{"formula": "diamond-cubic Ge", "sg": "Fd-3m", "case": "complex formed by an interstitial hydrogen atom and a germanium vacancy, at the measured lattice, charge 0, spin 1/2, about Cs symmetry, nucleus: Ge with 4 Ge at 2.45 Å, 4.14 Å from the atom with the most spin", "xc": "DD-PBE0 on HSE06 geometries", "remark": "probably depends on the cell's size; sensitive to the k-mesh; rough, as it's sensitive to the k-mesh; the isotropic part lacks core polarization", "a_iso(⁷³Ge) [MHz]": -5.48, "⁷³Ge axial hyperfine parameter b (defined by A∥ = a + 2b) [MHz]": -1.85}